First-principles data

GGA-PBEsol gives InAlO3 (indium aluminum oxide) in Pm-3m (at 2 GPa) a lattice parameter a of 3.665 angstrom, a volumetric mass density of 6.400 g/cm³, an average nearest-neighbour interatomic distance of 1.984 angstrom, a distance from oxygen to the closest atom in its first coordination shell of 1.833 angstrom, a maximum distance from O to its first-shell neighbors of 1.833 angstrom and a volumetric change of -0.978 %.
GGA-PBEsol predicts that cassiterite (stannic oxide) (-0.8% uniaxial strain along [001]) has an average transverse strain of 0.292 %.